{"compound": "SiMe(C(C(F)(F)F)(C(F)(F)F)C(F)(F)F)Cl2, 300 °C", "method": "B3LYP-D3(BJ)", "energy of the transition state on the oxide [eV]": 0.99, "energy change for the reaction on oxide [eV]": -0.58}
{"compound": "HSi(NMe2)3 (T = 180 °C)", "method": "PBE-D3", "energy of the transition state on the oxide [eV]": 0.16, "energy change for the reaction on oxide [eV]": -0.71, "log10 of the exposure required to coat the hole, in Pa·s": 4.93, "common logarithm of the covered fraction of the less reactive surface": -5.50}